Crystal; Space group; Theory; Result
ReO2N; No. 63; r²SCAN, of the electrons alone, at long wavelengths; "n_max − n_min 1.446; optical refractive index 2.476"
RbKTeO3; P-3; DFT-r2SCAN; atomic volume 21.3 Å^3/atom